First-principles data

beta-trisilicon tetranitride (P6_3/m), carbon atom occupying a nitrogen lattice site paired with an oxygen interstitial, charge -1, on the N site with 3 Si at 1.73 to 1.74 Å, atom: O with 1 C at 1.49 Å and 1 Si at 1.87 Å, part of the defect
functional: HSE06 ΔSCF on r2SCAN geometries
remark: such values missed their lab check
O 1s BE shift referenced to the oxygen-on-nitrogen defect with charge +1: -4.37 eV